Calculated properties

According to r2SCAN, Ge2CdS2Te (P-3m1) has a hole mass (harmonic mean over directions) of 0.580 m_e.

In the lab, In2S3 (β, I41/amd) shows a density of 4.613 g/cm³ (single crystal). At the r2SCAN+D3(BJ) level, In2S3 (R-3m) shows a lattice constant a of 3.800 Å, a lattice constant c of 26.86 Å, a density of 4.831 g/cm³ and a mean distance to the nearest neighbour of 2.572 Å.

At the PBEsol level, Al5B2P2As5 (R3m) shows a volume of 20 Å³/atom.

According to MACE-MPA-0 (machine-learned potential), MgPd2Ag (Fm-3m) has a formation energy of -0.4 eV/atom.

At the r2SCAN level, ScAl6GaN8 (P3m1) (+3.6% strain along the [0001] axis, no transverse cell relaxation) shows a mean distance to the nearest neighbour of 1.933 Å, a shortest distance from Sc to its first shell of neighbours of 2.024 Å and a longest distance from Sc to its first shell of neighbours of 2.216 Å.

According to PBEsol, GdI3O9 (P21/c) has a bulk modulus of 40 GPa.

At the PET-OMat-S (machine-learned potential) level, LaLuO3 (P3m1) (+0.8% equibiaxial strain in (11-20)) shows a volume of 15 Å³/atom.

At the r2SCAN level, Sr2Pd4Si3 (I-4m2) shows a formation energy of -0.7 eV/atom.

According to r2SCAN, Hf2Mn2N (Cmmm) has a longitudinal speed of sound in a polycrystal of 4.781 km/s, a transverse speed of sound in a polycrystal of 2.949 km/s and an elastic Debye temperature of 394.2 K.

According to MACE-MPA-0 (machine-learned potential), Cu5CoPd3Pt (Pmm2) (remark: without LO-TO splitting) has a highest zone-center phonon frequency of 218 cm-1.

According to r2SCAN+rVV10, SrCaSCl2 (P2/m) has a hole mass (harmonic mean over directions) of 1.140 m_e.

According to PET-OMat-S (machine-learned potential), PdIrNi2Ge2 (P-6m2) has a formation energy of -0.2 eV/atom.

According to MACE-MPA-0 (machine-learned potential), Nb2CoCu (I4/mmm) (-3% strain applied along the [110] axis) has an energy relative to the unstrained cell of 7.686 meV/atom and a uniaxial stress, positive in tension of -6.022 GPa.

At the r2SCAN level, Ti3ZrBi2P2 (P-6m2) (ordered P3m1 structure with 23% unlike-atom pairs) (remark: doubtful: a label or description may not fit the structure that was computed) shows a lattice constant a of 3.726 Å and a lattice constant c of 26.08 Å.

At the PBEsol level, Ti2Co3Al (P4/mmm) shows a formation energy of -0.5 eV/atom.

According to MACE-MPA-0 (machine-learned potential), Ba2Lu2O5 (Ima2) (+0.75% equibiaxial strain in (100)) has an energy relative to the unstrained cell of 0.855 meV/atom and a mean in-plane stress, positive in tension of 0.997 GPa.

According to HSE06+D3, VNO2F6 (Cmmm) (P = 1 GPa) has a longest distance from N to its first shell of neighbours of 1.121 Å and a change in volume of -5.373 %.

At the MACE-MPA-0 (machine-learned potential) level, ScPtCuAl (F-43m) shows a bulk modulus of 125 GPa.

According to r2SCAN, Sr2HfTiO6 (Fm-3m) (P = 10 GPa) (remark: doubtful) has a hole mass (harmonic mean over directions) of 1.163 m_e.

According to SevenNet-0 (machine-learned potential), CdHfO3 (R-3) has a volume of 14 Å³/atom.

According to PBEsol, Pb3S2Br2 (C2/m) has a formation energy of -0.7 eV/atom.

At the HSE06 level, SrRuCuZn (R3m) shows a formation energy of 0.1 eV/atom.

At the HSE06 level, Fe6Co (R-3m) (P = 1.5 GPa) shows a calculated band gap of 0.0 eV.

At the AM05 level, La2RhAl4Ge2 (I4/mmm) (remark: doubtful: it includes the strain energy of another functional's geometry) shows a formation energy of -0.8 eV/atom.